HSEsol run on AlB2-type MgB₂ (space group #191), substitutional Zr impurity at the Mg site (Zr(Mg)), 4.17% Zr doping finished: density of states within about 0.4 eV of the Fermi level = 0.174 states/eV per atom